Computed values

compound  case  theory  remark  result
amorphous 1:4:1 indium-gallium-zinc oxide  O atom (bonded to 1 In and 2 Ga; 3.40 Å from the defect) at interstitial H (charge +1; as a hydroxyl; nearest metals Ga at 2.5 Å, Zn at 2.5 Å, In at 3.0 Å, Ga at 3.4 Å and In at 3.4 Å)  r2SCAN meta-GGA  such values missed their lab check; a learned potential made the glass  quadrupole coupling C_Q of ¹⁷O 4.41 MHz; field-gradient asymmetry η 0.47
non-crystalline In-Ga oxide of metal composition In:Ga = 2:1  O atom (bonded to 2 In and 1 Ga; 2.95 Å from the defect) at an O vacancy holding two H (charge 0; as two H on metals; the missing O was bonded to 3 In and 1 Ga; nearest metals Ga at 1.9 Å, In at 2.2 Å, In at 2.3 Å, In at 2.5 Å and In at 3.4 Å)  LAK on r2SCAN geometries  such values missed their lab check; a learned potential made the glass  quadrupole coupling C_Q of ¹⁷O 4.76 MHz
amorphous In-Ga-Zn oxide (In:Ga:Zn = 1:2:1)  O atom (bonded to 1 In, 1 Ga and 1 Zn; 3.96 Å from the defect) at an O vacancy (charge 0; the missing O was bonded to 3 Ga; nearest metals Ga at 1.6 Å, Ga at 1.6 Å, Ga at 2.4 Å, Ga at 3.2 Å and Zn at 3.4 Å)  LAK on r2SCAN geometries  such values missed their lab check; a learned potential made the glass  quadrupole coupling C_Q of ¹⁷O 5.20 MHz
non-crystalline In-Zn oxide of metal composition In:Zn = 1:3  O atom (of a hydroxyl; neighbours Zn at 1.98 Å (which has 4 O), In at 2.28 Å (5 O); H at 0.987 Å; 0.99 Å from the defect) at interstitial H (charge +1; as a hydroxyl; nearest metals Zn at 2.3 Å, In at 2.7 Å, Zn at 2.7 Å, Zn at 2.8 Å and In at 2.8 Å)  HSE06 on r2SCAN geometries  such values missed their lab check; a learned potential made the glass  quadrupole coupling C_Q of ¹⁷O -4.94 MHz; field-gradient asymmetry η 0.30